DFT results

Q: What does GGA-PBE give for La2Ag4MgTl (P4/mmm)?
A: The calculated E_gap is 0.0 eV.

Q: What does LDA give for Ge3Sn (C2/m, #12) (+4.5% [001]/[010] shear strain)?
A: The D(E) averaged from about 0.2 eV below to about 0.2 eV above EF is 0.095 states/eV per atom.

Task: estimate the GGA-PBE result for half-Heusler SnAuSc (F-43m, #216).
Answer: lowest Γ-point phonon frequency excluding acoustic modes (imaginary reported as negative) 144.7 cm^-1

Q: What does GGA-PBE give for V2NbHfTa2C4 (Pm, #6)?
A: The D(E) averaged from about 0.2 eV below to about 0.2 eV above EF is 0.277 states/eV per atom.

Q: What does PET-MAD-S 1.6 (machine-learned potential) give for L11 NiCu (R-3m) (-0.8% uniaxial strain along [1-100])?
A: The E_strained − E_unstrained is 0.473 meV atom⁻¹ and the stress along the uniaxial loading direction (positive for tension) is -1.776 GPa.

Task: estimate the PET-OMAD-S (machine-learned potential) result for MoSeTe (P63mc, #186) (remark: doubtful: it includes the strain energy of another functional's geometry).
Answer: enthalpy of formation -0.5 eV per atom

Q: What does PBEsol+D3 give for Zn2CdMgO4 (P1, #1)?
A: The harmonic mean of the directional hole effective masses is 0.551 m₀ and the energy relative to the ordered Pm structure is -2.801 meV atom⁻¹.

Q: What does vdW-DF give for Ag2Mg (Fd-3m, #227)?
A: The enthalpy of formation is -0.1 eV per atom.

Task: estimate the LDA result for WVSe2Te2 (P-6m2).
Answer: D(E) averaged from about 0.2 eV below to about 0.2 eV above EF 0.523 states/eV per atom, spin polarization around the Fermi energy -8.12 % and largest on-site spin moment 0.547 μB

Task: estimate the GGA-PBE result for LaZn5 (P6/mmm).
Answer: D_calc 6.977 g cm⁻³, mean nearest-neighbour distance 2.744 Å, a 5.462 Å, length of lattice vector c 4.292 Å and average of the 18 shortest interatomic distances from the La site 3.366 Å
In experiments on it, a = 5.43, c = 4.23 Å (Zn5Ca type).

Q: What does SevenNet-0 (machine-learned potential) give for a nanosheet of Mo2Te3S (+4.8% equibiaxial in-plane strain) (remark: without LO-TO splitting)?
A: The highest-frequency Γ mode without LO–TO splitting is 301 cm^-1.

Task: estimate the GGA-PBE result for TaVGe2Si2 (C2, #5).
Answer: enthalpy of formation -0.3 eV per atom

Q: What does LDA give for Mg6CdZnSe8 (Cmmm) (+1% biaxial strain in the (100) plane, other dimensions held) (remark: doubtful: the gap is so narrow that the bands may be crossed or inverted)?
A: The calculated E_gap is 0.1 eV.

Q: What does PW91 give for rock-salt aluminum nitride (under 3 GPa)?
A: The static dielectric constant is 19.
Experimentally, AlN (wurtzite, P63mc) at ambient pressure has a static permittivity of 8.5 (300 K).

Q: What does GGA-PBEsol give for Ga3Al2As2Sb3 (Imm2)?
A: The enthalpy of formation is -0.2 eV per atom.

Q: What does GGA-PBEsol give for Ga2In2PSb3 (Amm2, #38) (+2.4% biaxial strain parallel to (001))?
A: The average volume per atom is 30 Å³/atom.